Computed values

| compound | symmetry | method | remark | conduction-band effective mass [m_e] |
|---|---|---|---|---|
| Mo3Se2S4 | P1 | DFT-LDA | doubtful | 0.95 |